- tetragonal TaNi₂(001)/cubic CaO(100) stack: r2SCAN+rVV10 with HSE06 band edges (remark: this method failed a lab check: a barrier's change between two metals on one substrate) electron barrier height 1.68 eV, hole barrier height 3.63 eV
- cubic Co₂MnGe(100)/cubic SrTiO₃(100) stack, coincidence cell 2: r2SCAN+rVV10 with HSE06 band edges (remark: this method failed a lab check: a barrier's change between two metals on one substrate) electron barrier height 0.919 eV, hole barrier height 2.42 eV
- HfGe on Si(111): r2SCAN with HSE06 band edges electron barrier height 0.0401 eV, hole barrier height 1.08 eV
- cubic ScPt₃(100)/rhombohedral Al₂O₃(0001) stack, coincidence cell 2: r2SCAN+rVV10 with HSE06 band edges (remark: this method failed a lab check: a barrier's change between two metals on one substrate) electron barrier height 4.38 eV, hole barrier height 3.82 eV
- P21/c Co2Al9(001) on I4/mmm PbF4(001): r2SCAN+rVV10 with HSE06 band edges (remark: this method failed a lab check: a barrier's change between two metals on one substrate) electron barrier height 0.0641 eV, hole barrier height 3.69 eV
- tetragonal ZrH₂(101)/cubic MgO(100) stack: r2SCAN+rVV10 with HSE06 band edges (remark: this method failed a lab check: a barrier's change between two metals on one substrate) electron barrier height 2.57 eV, hole barrier height 4.12 eV
- cubic Ag(110)/orthorhombic AlGaN₂(100) [wurtzite (11-20)] stack, coincidence cell 3: r2SCAN+rVV10 with HSE06 band edges (remark: this method failed a lab check: a barrier's change between two metals on one substrate) electron barrier height 1.98 eV, hole barrier height 2.41 eV
- ML GaSe supported on Nb₂CS₂: r2SCAN+rVV10 with HSE06 band edges (remark: this method failed a lab check: a barrier's change between two contacts, against spectra) electron barrier height 2.18 eV, hole barrier height 0.809 eV
- cubic NbIr₃(100)/cubic BeTe(100) stack, coincidence cell 2: r2SCAN+rVV10 with HSE06 band edges (remark: this method failed a lab check: a barrier's change between two metals on one substrate) electron barrier height 2.24 eV, hole barrier height 0.140 eV
- cubic Fe₄N(100)/orthorhombic CaTiO₃(010) stack: r2SCAN+rVV10 with HSE06 band edges (remark: this method failed a lab check: a barrier's change between two metals on one substrate) electron barrier height 0.590 eV, hole barrier height 3.34 eV
- Sb(0001)/rutile-structured SnO₂(110) interface: r2SCAN+rVV10 with HSE06 band edges electron barrier height -0.567 eV
- tetragonal La₂BiO₂(101)/tetragonal Ga₂AsP(001) [zincblende (100)] stack: r2SCAN+rVV10 with HSE06 band edges (remark: this method failed a lab check: a barrier's change between two metals on one substrate) electron barrier height 1.03 eV, hole barrier height 0.728 eV
- Pt(001)/Sr-terminated orthorhombic perovskite-structured SrHfO₃(101) interface: r2SCAN+rVV10 with HSE06 band edges electron barrier height 2.95 eV
- hexagonal TaB₂(10-11)/cubic CdF₂(110) stack: r2SCAN+rVV10 with HSE06 band edges (remark: this method failed a lab check: a barrier's change between two metals on one substrate) electron barrier height 0.602 eV, hole barrier height 4.62 eV
- hexagonal Zr₃Al₃C₅(0001)/orthorhombic LaInO₃(110) stack: r2SCAN+rVV10 with HSE06 band edges (remark: this method failed a lab check: a barrier's change between two metals on one substrate) electron barrier height 1.82 eV, hole barrier height 2.52 eV
- ML SnSe supported on VTe₂: r2SCAN+rVV10 with HSE06 band edges (remark: this method failed a lab check: a barrier's change between two contacts, against spectra) electron barrier height 1.34 eV, hole barrier height 0.204 eV